First-principles data

Calculations on tetragonal K2TlTaSe4 (#121) (biaxially strained by -3.6% in the (001) plane) with r2SCAN+D3(BJ)+SOC yield an atomic volume of 29.1 Å3/atom. With HSE06 hybrid DFT, we obtain for trigonal Cr6O (#162) an atomic volume of 10.5 Å3/atom.